Calculated properties

compound; symmetry; system; theory; remark; result
AlGe7Hf4; C2, #5; neutral germanium-on-aluminum antisite defect (Ge_Al), 48-atom supercell; DFT (r2SCAN); doubtful: the result may have an error that comes from the set-up or the analysis; mean outward relaxation of the nearest neighbours around the defect 0.017 Å
CsInF3; R-3; neutral F vacancy, 30-atom cell; DFT (r2SCAN); -; "mean outward relaxation of the nearest neighbours around the defect -0.312 Å; maximum change in position of a host atom 0.432 Å"
Al2C; P6_3/mmc, #194; neutral aluminum-on-carbon antisite defect (Al_C), 54-atom supercell; DFT (r2SCAN); -; "mean outward relaxation of the nearest neighbours around the defect 0.360 Å; maximum change in position of a host atom 0.362 Å"
Mg7Sc; I4/mmm, #139; neutral scandium-on-magnesium antisite defect (Sc_Mg) (next to 10 Mg and 2 Sc), 72-atom supercell; DFT (r2SCAN); -; "mean outward relaxation of the nearest neighbours around the defect 0.009 Å; maximum change in position of a host atom 0.037 Å"